* Sc₃YB₈ (space group P6/mmm), N-on-B substitution (site 1 of 2), 1 in 16: r2SCAN density of states within about 0.4 eV of the Fermi level 0.259 states/eV per atom
* B2 NiAl (space group Pm-3m), Li substituting for Ni, 1 in 16: PBE density of states within about 0.4 eV of the Fermi level 0.413 states/eV per atom
* Al₃InC₃ (space group P-6m2), As-on-C substitution (4-fold site), 1 in 12: SCAN density of states within about 0.4 eV of the Fermi level 0.209 states/eV per atom
* FeTiS₂ (space group P-3m1): LDA density of states within about 0.4 eV of the Fermi level 0.889 states/eV per atom, spin polarisation near the Fermi level -55.35 %, largest spin moment on one atom 2.182 μB
* WHfN₂ (space group P-6m2): PBE density of states within about 0.4 eV of the Fermi level 0.180 states/eV per atom
* CrMoW₂N₄ (space group P-3m1), O-on-N substitution (next to 3 Cr and 3 W), 25% O: PBEsol (remark: doubtful) density of states within about 0.4 eV of the Fermi level 0.575 states/eV per atom
* B2 AuMg (space group Pm-3m): PBEsol density of states within about 0.4 eV of the Fermi level 0.282 states/eV per atom
* MoSi (space group P2₁3), Ga-on-Si substitution, 12.5% Ga: r2SCAN+rVV10 (remark: doubtful: the average over energy may be far from the value at the Fermi level itself, and can even change the other way) density of states within about 0.4 eV of the Fermi level 0.590 states/eV per atom
* MoZrN₂ (space group P-6), neutral Zr vacancy (3-fold site), 36-atom cell: PBE density of states within about 0.4 eV of the Fermi level 0.248 states/eV per atom
* VTiGe₄ (space group F222), neutral Ti vacancy, 36-atom cell: vdW-DF-cx density of states within about 0.4 eV of the Fermi level 0.464 states/eV per atom
* ZrTi3Si4 (space group Cmc21), Ni substituting for Si (site 3 of 3), 1 in 16: PBE density of states within about 0.4 eV of the Fermi level 0.512 states/eV per atom
* Fe₃W₂MoGe₂ (space group Pmmm): PBE density of states within about 0.4 eV of the Fermi level 0.835 states/eV per atom, spin polarisation near the Fermi level -20.48 %, largest spin moment on one atom 2.266 μB
* WTaS₂Se₂ (space group P3m1), Sc-on-Ta substitution, 1 in 4: PBEsol density of states within about 0.4 eV of the Fermi level 0.273 states/eV per atom
* Al₄Cu₂CoIr (space group Cmm2), Pd-on-Cu substitution, 1 in 8: LDA density of states within about 0.4 eV of the Fermi level 0.114 states/eV per atom
* rhombohedral bismuth, substitutional Pb, 3.12% Pb: r2SCAN+rVV10 (remark: doubtful) density of states within about 0.4 eV of the Fermi level 0.199 states/eV per atom
* MoSiC₂ (space group P-4m2): r2SCAN density of states within about 0.4 eV of the Fermi level 0.638 states/eV per atom
* Cd3SeTe2 (space group C2), neutral Se-on-Te antisite, 24-atom cell: r2SCAN (remark: doubtful: the average over energy may be far from the value at the Fermi level itself, and can even change the other way) density of states within about 0.4 eV of the Fermi level 0.005 states/eV per atom
* Nb₂Ta₃Si₄C (space group Imm2): PBEsol density of states within about 0.4 eV of the Fermi level 0.623 states/eV per atom
* romarchite (tin monoxide), Sb-on-Sn substitution, 12.5% Sb: rev-vdW-DF2 density of states within about 0.4 eV of the Fermi level 0.120 states/eV per atom
* AlRu₂Ti (space group P4/mmm), Ag-on-Ru substitution, 25% Ag: optB88-vdW density of states within about 0.4 eV of the Fermi level 0.391 states/eV per atom
* TaTiSi₄ (space group C2), W-on-Ti substitution, 1 in 5: r2SCAN density of states within about 0.4 eV of the Fermi level 0.385 states/eV per atom
* Co₆LiP₄ (space group P-6m2): LDA density of states within about 0.4 eV of the Fermi level 0.580 states/eV per atom
* ThB2C (space group R-3m), P substituting for B, 1 in 12: PBEsol density of states within about 0.4 eV of the Fermi level 0.328 states/eV per atom
* ordered Zr₀.₅Ti₀.₅N (space group R-3m): BLYP density of states within about 0.4 eV of the Fermi level 0.414 states/eV per atom